CoAg4Sn (C2/m); PET-OMat-S (machine-learned potential); shear modulus (VRH average): 22.74 GPa; E_Hill: 62.76 GPa; Poisson's ratio (Voigt–Reuss–Hill average): 0.380; longitudinal acoustic velocity (polycrystalline average): 3.499 km s⁻¹; polycrystalline transverse sound velocity: 1.541 km s⁻¹; Debye characteristic temperature from elastic data: 199.1 K